Simulation summary

PET-MAD-S 1.6 (machine-learned potential) run on ordered Al0.5Ga1.5Se3 (No. 8) finished: ΔEf = -0.77 eV per atom
BEEF-vdW run on Y8Zn2In intermetallic (No. 12) (remark: doubtful: it includes the strain energy of another functional's geometry) finished: ΔEf = -0.21 eV per atom